First-principles data

At the DD-RSH-CAM level, a missing N atom in MgZrN<sub>2</sub> (R-3m) (remark: further charges may be stable) shows a (+2/+3) thermodynamic transition level above the valence band edge of 0.96 eV, a (+2/+3) thermodynamic transition level below the conduction band edge of 1.27 eV, a (+1/+2) thermodynamic transition level above the valence band edge of 1.63 eV, a (+1/+2) thermodynamic transition level below the conduction band edge of 0.60 eV, a (0/+1) thermodynamic transition level above the valence band edge of 2.23 eV and a (0/+1) thermodynamic transition level below the conduction band edge of 0.00 eV.
According to DFT-r2SCAN, a neutral missing Ga atom in full-Heusler Co<sub>2</sub>CrGa (in the gallium-rich limit) has a defect formation energy (no ionic relaxation) of 4.52 eV and a Δμ<sub>tot</sub> of -3 μB.
At the DFT-HSE06 level, the (0001) surface of NiInGaF6 (P312) (ending in half a plane of In over 3 F, from the bulk band edges) shows a conduction band minimum below the vacuum level of 2.13 eV.
At the r²SCAN with HSE06 band edges level, a Mg-for-Sm substitution in Sm<sub>2</sub>O<sub>2</sub>(CN<sub>2</sub>) (P-3m1) (in the growth environment that most promotes this defect) (remark: further charges may be stable) shows a formation energy ΔE<sub>f</sub> with the Fermi level at the center of the bandgap of 2.18 eV.
According to r²SCAN with HSE06 band edges, a Dy-for-Ba substitution in BaTa<sub>2</sub>O<sub>6</sub> (barium metatantalate) (P-31m) (remark: 4f levels left out) has a (0/+1) thermodynamic transition level above the valence band edge of 4.38 eV, a (0/+1) thermodynamic transition level below the conduction band edge of 1.56 eV, a (−3/−1) thermodynamic transition level above the valence band edge of 4.85 eV and a (−3/−1) thermodynamic transition level below the conduction band edge of 1.08 eV.
According to r²SCAN with HSE06 band edges, interstitial O in Sr<sub>2</sub>ZnO<sub>3</sub> (Pnma) (remark: further charges may be stable) has a ZPL (h⁺ capture at q = -2) of 2.67 eV, a reorganization energy for hole capture by the q = -2 defect of 1.04 eV, a ⟨ħω⟩ (h⁺ capture, initial q = -2) of 38 meV, a Huang–Rhys factor (lower bound) for hole capture in the -2 charge state of 27.4, a classical activation energy for non-radiative capture of a hole by the defect with charge -2 of 0.64 eV and a peak photon energy emitted if hole capture by the -2 charge state is radiative of 1.63 eV.
At the r²SCAN with HSE06 band edges level, Se on Zn's site in Zn2SeS (P-4m2) shows a FWHM at 300 K of the luminescence from hole capture by a centre of charge -1 of 0.57 eV.
At the DFT-HSE06 level, N on O's site next to N on O's site in InGaZnO4 (P2/m) (an ordered alloy) (remark: the host may rearrange around N_O(+2)) shows a pair binding energy for (N<sub>O</sub>–N<sub>O</sub>)<sup>+2</sup> from N<sub>O</sub><sup>0</sup> + N<sub>O</sub><sup>+2</sup> (positive if bound) of 2.52 eV.
According to DFT-r2SCAN, a (110) slab of Zr<sub>4</sub>NbTe<sub>4</sub> (I4/m) (terminated by Te over Zr) has an outward displacement of the outermost Te atoms relative to the slab centre of 0.00 Å.
According to DFT-r2SCAN, a (102) slab of TlCu<sub>4</sub>S<sub>3</sub> (P4/mmm) (terminated by Cu over Cu and S) has an outward displacement of the outermost Cu atoms relative to the slab centre of -0.78 Å.
At the DFT-r2SCAN level, a (001) slab of Ca<sub>2</sub>NiN<sub>2</sub> (I4/mmm) (terminated by Ca over N, from the bulk band edges) shows an ionization potential (IP) of 2.75 eV.
According to r²SCAN+rVV10 with HSE06 band edges, a Mg-for-In substitution in ordered InAs<sub>0.75</sub>P<sub>0.25</sub> (P-43m) (in the growth environment that most promotes this defect) has an E<sub>form</sub> at the VBM (q = 0) of 0.96 eV and an E<sub>form</sub> at the VBM (q = -1) of 0.99 eV.